crystal & symmetry & case & method & result \\
\hline
Li$_7$N$_2$F & Cmmm, No. 65 & - & DFT-r2SCAN & computed minimum direct band gap 2.92 eV \\
CuTaS$_2$ & P6$_3$mc, No. 186 & - & DFT-r2SCAN & shear modulus 67 GPa; Young modulus 172 GPa \\
Sr$_2$CuO$_2$Br & R-3m, No. 166 & - & r2SCANh & computed minimum direct band gap 3.83 eV; calculated density 4.37 g/cm³; signed distance to the hull of all other phases (positive above) -14 meV per atom \\
CrIr$_3$ & Pm-3m, No. 221 & spin-unpolarized & DFT-PBE & bulk modulus B 332 GPa \\
CaCoO$_2$ & P2$_1$/m, No. 11 & - & DFT-r2SCAN & largest atomic magnetic moment 2.44 μB; saturation magnetization 0.00 T; energetic preference for ferromagnetism over the lowest-lying alternative ordering -36.8 meV per magnetic atom \\
Li$_5$BO$_4$ & Pmmn, No. 59 & - & DFT-HSE06 & computed minimum direct band gap 7.37 eV \\
Mo$_3$O$_8$ & Cmmm, No. 65 & - & r2SCAN+U, harmonic & minimum phonon frequency over cell-doubling q-points calculated with r2SCAN+U (negative values indicate imaginary modes) -1024 cm^-1; wavenumber of the largest imaginary mode at the r²SCAN+U level (written as negative, 0 if absent) -1024 cm^-1 \\
RbP$_2$N$_3$S & P2$_1$, No. 4 & - & r2SCAN+rVV10 & E$_f$ -0.79 eV/atom \\